Compound	Symmetry	System	Theory	Remark	Result
orthorhombic TaWIrNi₅	Amm2, #38	-	r²SCAN+rVV10	-	density of states within about 0.2 eV of the Fermi level 0.629 states/eV per atom
PdSn4	Ccce	-	LDA (VWN)	-	density of states within about 0.2 eV of the Fermi level 0.329 states/eV per atom
hexagonal Co₄PdCu	P6̄, #174	-	HSE	doubtful: the cells may be in different spin or electronic states, so their differences needn't come from the stated change	density of states within about 0.2 eV of the Fermi level 0.373 states/eV per atom; spin polarisation near the Fermi level -29.25 %; largest spin moment on one atom 2.205 μB
Rh4NiFe5	P3m1	-	GGA-PBEsol	-	density of states within about 0.2 eV of the Fermi level 1.521 states/eV per atom; spin polarisation near the Fermi level 5.06 %; largest spin moment on one atom 2.654 μB
trigonal VTiMoS₆	P3m1, #156	on the lattice of WTiMoS6	r²SCAN+D3(BJ)	doubtful: the average over energy may be far from the value at the Fermi level itself, and can even change the other way	density of states within about 0.2 eV of the Fermi level 0.239 states/eV per atom
hexagonal FeCoAs	P6̄2m, #189	-	rSCAN	-	density of states within about 0.2 eV of the Fermi level 0.579 states/eV per atom; spin polarisation near the Fermi level -28.94 %; largest spin moment on one atom 2.782 μB
tetragonal TiAu₄	I4/m, #87	-	r²SCAN+rVV10+SOC	doubtful: the average over energy may be far from the value at the Fermi level itself, and can even change the other way	density of states within about 0.2 eV of the Fermi level 0.611 states/eV per atom
cubic La₃FeIn	Pm3̄m, #221	-	GGA-PBEsol	-	density of states within about 0.2 eV of the Fermi level 0.822 states/eV per atom